Simulation summary

| crystal | space group | case | functional | remark | result |
|---|---|---|---|---|---|
| NbW$_{2}$GeSi$_{5}$ | Cm, no. 8 | neutral Ge antisite on the W site ($\mathrm{Ge_{W}}$) (next to 2 Ge and 8 Si), periodic cell with 27 atoms | r²SCAN | - | avg. 1NN radial relaxation around the defect (+ outward, − inward) 0.099 Å; largest atomic shift in the host crystal 0.173 Å |
| SnBiSbTe$_{4}$ | R3m, no. 160 | - | DFT-LDA | without LO-TO splitting | top zone-centre optical mode 160 cm^-1 |